According to r²SCAN+rVV10, CsNaBaBr₄ [P2₁/m, monoclinic] has a shortest Na–Br bond length of 2.69 Å, a shortest Ba–Br bond length of 3.24 Å and a shortest Cs–Br bond length of 3.49 Å. According to r2SCAN, La2Mg12In7 [P-3] has a shortest Mg–In bond length of 2.89 Å and a shortest La–In bond length of 3.43 Å. According to r2SCAN, PtCu₃Zn₄ [Pmma, orthorhombic] has a shortest Cu–Zn bond length of 2.55 Å and a shortest Pt–Zn bond length of 2.61 Å. According to r2SCAN, Ag₄F₃ [Amm2, orthorhombic] has a shortest Ag–F bond length of 2.32 Å. According to r2SCAN, Li₂Ca₃MgSi₂N₆ [C2/m, monoclinic] has a shortest Si–N bond length of 1.71 Å, a shortest Li–N bond length of 2.08 Å, a shortest Mg–N bond length of 2.16 Å and a shortest Ca–N bond length of 2.30 Å. According to r2SCAN, ThCmO4 [I41/amd] has a Cm–O nearest-neighbor distance of 2.37 Å and a shortest Th–O bond length of 2.40 Å. According to r2SCAN, Sr3In3Ga2 [Cmcm] has a shortest In–Ga bond length of 2.83 Å, a shortest Sr–Ga bond length of 3.38 Å and a shortest Sr–In bond length of 3.38 Å. At the r²SCAN+U level, CsBaPuO4 [I4mm] shows a shortest Pu–O bond length of 1.99 Å, a shortest Ba–O bond length of 2.80 Å and a shortest Cs–O bond length of 2.81 Å. According to r²SCAN+U, SrLaFe2O6 [R32] has a shortest Fe–O bond length of 1.96 Å, a shortest La–O bond length of 2.48 Å and a shortest Sr–O bond length of 2.55 Å. According to r²SCAN+rVV10, IrV₂S₆ [P1̄, triclinic] has a shortest V–S bond length of 2.19 Å and a shortest Ir–S bond length of 2.35 Å. At the r2SCAN level, Cu4Au3Ga [Immm] shows a smallest copper–copper separation d_min of 2.54 Å, a shortest Cu–Au bond length of 2.64 Å and a shortest Au–Ga bond length of 2.69 Å. According to r²SCAN+U, Cu₃TiCl₂F₆ [P1̄, triclinic] has a shortest Ti–F bond length of 1.82 Å, a shortest Cu–F bond length of 1.91 Å and a shortest Cu–Cl bond length of 2.17 Å. According to r²SCAN+rVV10, C₂₀H₁₆Br₂ [P1̄, triclinic] has a shortest C–H bond length of 1.08 Å, a smallest carbon–carbon separation d_min of 1.38 Å and a shortest C–Br bond length of 2.00 Å. At the r2SCAN level, Sc₃Pd₄Al₄ [Immm, orthorhombic] shows a shortest Pd–Al bond length of 2.51 Å and a shortest Sc–Pd bond length of 2.89 Å. According to r2SCAN, ZrVSb [I4/mmm] has a shortest V–Sb bond length of 2.78 Å and a shortest Zr–Sb bond length of 2.91 Å. At the r²SCAN+rVV10 level, Ba₂HOBr [P3m1, trigonal] shows a shortest Ba–O bond length of 2.43 Å, a shortest Ba–H bond length of 2.56 Å and a shortest Ba–Br bond length of 3.38 Å. According to r²SCAN+rVV10, InSn₂Bi [P4/mmm, tetragonal] has a smallest tin–tin separation d_min of 3.28 Å, a shortest In–Sn bond length of 3.29 Å and a shortest Sn–Bi bond length of 3.35 Å. At the r2SCAN level, Ca2Ni3PdSb4 [P-4m2] shows a shortest Ni–Sb bond length of 2.48 Å, a shortest Pd–Sb bond length of 2.63 Å and a shortest Ca–Ni bond length of 3.33 Å. At the r2SCAN level, YPd₄Au₂ [I4/mmm, tetragonal] shows a smallest gold–gold separation d_min of 2.72 Å, a smallest palladium–palladium separation d_min of 2.72 Å and a shortest Y–Pd bond length of 2.85 Å. According to r²SCAN+U, KNiAsO₄·H₂O [Pmn2₁, orthorhombic] has a shortest H–O bond length of 0.98 Å, a shortest As–O bond length of 1.67 Å, a shortest Ni–O bond length of 2.02 Å and a shortest K–O bond length of 2.67 Å. According to r2SCAN, BaCuPo2O7 [Ama2] has a shortest Cu–O bond length of 1.92 Å, a shortest Po–O bond length of 1.98 Å and a shortest Ba–O bond length of 2.82 Å. According to r2SCAN, LaHf₂Rh₂ [I4/mmm, tetragonal] has a shortest Hf–Rh bond length of 2.65 Å and a shortest La–Rh bond length of 3.46 Å. According to r2SCAN, Cr₂AlB₆ [P6/mmm, hexagonal] has a smallest boron–boron separation d_min of 1.70 Å, a shortest Cr–B bond length of 2.31 Å and a shortest Al–B bond length of 2.32 Å. According to r2SCAN, Tb3Al [Pm-3m] has a shortest Tb–Al bond length of 3.36 Å and a smallest terbium–terbium separation d_min of 3.36 Å. According to r2SCAN, TiVH₄ [P4/mmm, tetragonal] has a shortest V–H bond length of 1.86 Å and a shortest Ti–H bond length of 1.91 Å. At the r2SCAN level, Ta₂V₃Ga [R3̄m, rhombohedral] shows a smallest vanadium–vanadium separation d_min of 2.45 Å, a shortest V–Ga bond length of 2.57 Å and a shortest Ta–Ga bond length of 2.88 Å. According to r2SCAN, Ta6VOs [I4/mmm] has a shortest Ta–Os bond length of 2.76 Å, a shortest Ta–V bond length of 2.76 Å and a smallest tantalum–tantalum separation d_min of 2.82 Å. According to r²SCAN+rVV10, Ni₂Te₃Se [C2/m, monoclinic] has a shortest Ni–Se bond length of 2.42 Å and a shortest Ni–Te bond length of 2.55 Å. According to r2SCAN, Ni₂Pd₄Cu₃ [C2/m, monoclinic] has a smallest nickel–nickel separation d_min of 2.44 Å, a shortest Ni–Pd bond length of 2.57 Å and a shortest Pd–Cu bond length of 2.58 Å. According to r2SCAN, Ti5Si2Bi [I4/mcm] has a smallest silicon–silicon separation d_min of 2.48 Å, a shortest Ti–Si bond length of 2.57 Å and a shortest Ti–Bi bond length of 2.84 Å. At the r2SCAN level, ternary skutterudite Co₂Sn₃Se₃ shows a shortest Co–Se bond length of 2.38 Å and a shortest Co–Sn bond length of 2.48 Å. At the r²SCAN+rVV10 level, Cs3Cd2Cl7 [I4/mmm] shows a shortest Cd–Cl bond length of 2.58 Å and a shortest Cs–Cl bond length of 3.43 Å.